1. rhombohedral lanthanum rhodium telluride (La9Rh2Te8) (space group R-3m): r2SCAN meta-GGA D_calc 6.71 g cm⁻³, energy above the convex hull of competing phases 2 meV per atom, cohesive energy of the solid 5.05 eV atom⁻¹, DOS(E_F) 0.52 per eV per atom
2. monoclinic silver bismuth gold selenide (AgBi2AuSe4) (space group C2/c): r2SCAN+rVV10 formation energy -0.28 eV atom⁻¹
3. BaAuTeF (space group P21/m): r2SCAN+rVV10 D_calc 8.31 g cm⁻³, cohesive energy of the solid 4.46 eV atom⁻¹
4. monoclinic copper nickel tin oxide (Cu2NiSnO4) (space group P2/m): r2SCAN+U energy difference ΔE = E(AFM) − E(FM) with both states in the same structure -3.6 meV per magnetic atom, shift in FM stabilisation energy relative to antiparallel order for each 1% of volume expansion 0.15 meV per magnetic atom, local moment size ratio m_FM/m_AFM 1.01, relative volume excess of the ferromagnetic state over the antiparallel spin state 0.02 %